DFT results

- antiparallel bilayer of MgBr2 on GaSe midway between AbbA BaC and AbbA CbA stacking, sites lettered from the bottom, anions in capitals, strained to a common lattice: rev-vdW-DF2 (remark: not checked against measurements) electrostatic potential step (vacuum above minus below) 105.5 mV
- amorphous oxide with a metal composition of In:Ga:Zn = 3:1:1, O atom (neighbours Zn at 1.91 Å (which has 4 O), Zn at 2.04 Å (5 O), In at 2.11 Å (5 O), In at 2.24 Å (6 O)), defect-free, quenched sample 8, 1 eV broadening, energy scale calibrated to ZnO's measured peak: r²SCAN with a full core hole (remark: such values missed their lab check; a learned potential made the glass) onset of the O K-edge absorption (where the cross-section reaches 0.25 Mb) 532.04 eV, centroid of the O K-edge absorption (over 528 to 548 eV) 538.62 eV, peak energy of the O K-edge absorption (1st of 3 peaks) 533.9 eV, peak energy of the O K-edge absorption (2nd of 3 peaks) 540.5 eV, peak energy of the O K-edge absorption (3rd of 3 peaks) 545.6 eV
- H abstraction step Ir(N,N′-dimethylacetamidinate)(CO)₂* → Ir(CH₃NC(CH₃)NCH₂)(CO)₂* + H* on iridium(111) at an B precoverage of 23.6 nm⁻², 1.61 nm² cell, Me-amd: N,N'-dimethylacetamidinate: RPBE//rev-vdW-DF2 (remark: the surface itself rearranges; the layer rearranges into a higher form than its reference, and a lower one may exist; the search may have missed a lower arrangement of the layer; the barrier may be too low, as DFT didn't follow the whole path) activation barrier from the adsorbed reactant 1.14 eV, reverse activation barrier from the separately adsorbed products 3.12 eV, energy of the transition state relative to the gas-phase reactant -0.04 eV
- monoclinic HfO2 (P21/c), Al on Hf's site next to Y on Hf's site, charge -1, spin 1/2, about C1 symmetry, nucleus: Al with 6 O at 1.85 to 2.16 Å, part of the defect, 1.88 Å from the atom with the most spin: hybrid DFT (HSE06) (remark: this charge is never the stable one; the isotropic part lacks core polarization) isotropic ²⁷Al hyperfine coupling a -13.1 MHz, axial ²⁷Al hyperfine coupling b (A∥ = a + 2b) 0.82 MHz
- amorphous oxide with a metal composition of In:Ga:Zn = 2:3:1, In atom (bonded to 5 O; 3.77 Å from the defect) (the higher in coupling of 2 such) at interstitial H (charge -1; as H on metal; nearest metals Ga at 1.6 Å, In at 2.0 Å, Zn at 3.0 Å, Ga at 3.1 Å and In at 3.5 Å): LAK on r²SCAN geometries (remark: such values missed their lab check, which had only other elements; a learned potential made the glass; usually not the lowest form at this charge; includes a lasting rearrangement of the glass) quadrupole coupling C_Q of ¹¹⁵In 179 MHz
- reaction Ru(CH2CHCHCH2)(PhEt)* + O* → Ru(cyclo[C(CH2CH2)CHCHCHCHCH])(CH2CHCHCH2)* + OH* on Ru(10-15) precovered with 5.9 O per nm², 1.69 nm² cell, PhEt: ethylbenzene: harmonic transition-state theory on optB88-vdW//rev-vdW-DF2 (remark: the same calculation in rev-vdW-DF2 missed its lab check on clean surfaces' barriers; the layer rearranges into a higher form than its reference, and a lower one may exist; the search may have missed a lower arrangement of the layer; may be too fast, as any rise to the separated fragments isn't counted; further bonds break past the saddle) log10 of the forward rate constant in s⁻¹ (200 °C, per site at unit coverages) -2.7, log10 of the forward rate constant in s⁻¹ (300 °C, per site at unit coverages) -0.2, log10 of the forward rate constant in s⁻¹ (400 °C, per site at unit coverages) 1.5
- cubic Mo (Im-3m), randomly distributed substitutional Ag on Mo sites, 3.0 per 100 lattice sites: DFT-PBEsol density of states at the Fermi level 0.59 states/(eV atom)
- amorphous indium-gallium oxide (1:1 In:Ga), O atom (bonded to 1 In and 3 Ga; 3.84 Å from the defect) at an O vacancy (charge +2; the missing O was bonded to 4 In; nearest metals In at 2.1 Å, In at 2.2 Å, In at 2.2 Å, In at 2.2 Å and Ga at 3.4 Å): DFT (r2SCAN) (remark: such values missed their lab check; a learned potential made the glass) quadrupole coupling C_Q of ¹⁷O -2.42 MHz, field-gradient asymmetry η 0.86
- the aqueous cleavage of the Ga-P bond of Ga(OH)2(H2O)-PH2 (a cluster model of GaP) by H3PO4, 4 further explicit waters, etchant at 1 mol/L, a path on which the metal first binds the new group: LC-ωPBE-D3(BJ)/SMD//B3LYP-D4 (remark: this method missed its lab check; the change with temperature is unreliable; the metal has fewer neighbors than in many solids, so may react far more easily than its film; the metal may hold too few waters; ωB97M-V's barriers on metals are below measured ones) log10 of the Eyring rate per bond in s⁻¹ (80 °C, 1 mol/L of etchant) 4.6, log10 of the Eyring rate per bond in s⁻¹ (160 °C, 1 mol/L of etchant) 6.1
- wurtzite AlN, B-vacancy pair (BAl–VN), charge +2, Cs symmetry: PBEsol at r²SCAN's lattice mean distance from B to 3 N neighbours (for the defect's B) 1.526 Å
- a 5-atom Mn cluster on bare NiAl(110), lowest heaped or upright form: r²SCAN+rVV10 (remark: the heaped form may be barely stable, or a saddle) shortest Mn-Mn distance within the cluster 2.55 Å, shortest distance to a surface Ni atom 2.44 Å, net Bader charge on the cluster 0.89 e, net Hirshfeld spin moment on the cluster 5.0 μB, adhesion energy against the free cluster frozen in this shape (positive if bound) 8.88 eV
- monoclinic ZrO₂ (P2₁/c), Cl-F pair (Cl_{O}–Fᵢ), charge +1, spin 1/2, on the O site with 3 Zr at a mean 2.09 Å, about C1 symmetry, nucleus: Zr with 7 O at 2.04 to 2.36 Å and 1 Cl at 2.92 Å, 2.18 Å from the atom with the most spin: r²SCAN on HSE06 geometries (remark: this charge is never the stable one; the isotropic part is numerically unsure by about 3 MHz; the isotropic part lacks core polarization; in a test radical the isotropic part was over 25% off the all-electron value) isotropic ⁹¹Zr hyperfine coupling a 6.33 MHz